compound	space group	system	functional	remark	E_surf [J m⁻²]
HfZrSiN4	Imma	(110) surface	r2SCAN	-	1.34
(110) cubic GaF₃ surface	Pm3̄m, No. 221	-	r2SCAN	-	0.63
(010) triclinic PtInSi₄P₃ surface	P1, No. 1	-	PBEsol	may be polar	0.92
(100) monoclinic Cu₂ZnSiS₄ surface	P2₁/m, No. 11	-	r2SCAN+rVV10	-	0.29
(011̄2) trigonal BaCa₂N₂ surface	P3̄m1, No. 164	-	r2SCAN	-	0.59
Ga8Al7PbAs16	Fmm2	(211) surface	r2SCAN	-	0.71
(101) orthorhombic MgPtSi surface	Pnma, No. 62	-	r2SCAN	-	1.18
(001) orthorhombic Mn₃Rh₄Pd₂In₂Sn surface	Pmmn, No. 59	-	r2SCAN	-	1.09
(100) triclinic Bi₁₂RhTa₂ReO₂₈ surface	P1, No. 1	-	r2SCAN	may be polar	0.61
(001) monoclinic Ti₂Ir₂PtZn surface	C2/m, No. 12	-	PBEsol	-	2.38
(201) orthorhombic BeCoAlO₄ surface	Pnma, No. 62	spin-restricted	r2SCAN	may be polar	2.16
(101̄1) trigonal Li₂Ca₁₁Mg₂₁Ge₂O₃₆ surface	P3m1, No. 156	-	r2SCAN	may be polar	1.82